First-principles data

Formula, Method, Remark, "Ea,fwd (from the adjacent pre-TS minimum) [eV]", Reverse barrier from the local minimum just after the transition state [eV]
reaction H2O* + O* → 2 OH* on NiSi(010), non-spin-polarized r2SCAN+rVV10//rev-vdW-DF2, the same calculation in rev-vdW-DF2 missed its lab check; these minima needn't be the lowest, 0.117, 0.980
reaction AlH(EtCp)* → Al(EtCp)* + H* on NiAl(100), non-spin-polarized r2SCAN+rVV10//rev-vdW-DF2, the same calculation in rev-vdW-DF2 missed its lab check; these minima needn't be the lowest, 0.690, 0.450